First-principles data

| Crystal | Symmetry | Case | Functional | ⁴³Ca nuclear quadrupole coupling constant [MHz] | η | Site spin magnetisation (Voronoi-cell integration) [electrons] | Ns↑ − Ns↓ in the atom's PAW sphere [electrons] | Local p-channel spin population (PAW-sphere projection) [electrons] | d contribution to the site's PAW-sphere spin magnetisation [electrons] |
|---|---|---|---|---|---|---|---|---|---|
| alpha-Al2O3 | R-3c | Al-site Ca, charge 0, spin 1/2, about C1 symmetry, nucleus: Ca with 6 O at 2.08 to 2.31 Å, part of the defect, 2.15 Å from the atom with the most spin | HSE06 | -4.96 | 0.57 | 0.015 | 0.003 | 0.006 | 0.007 |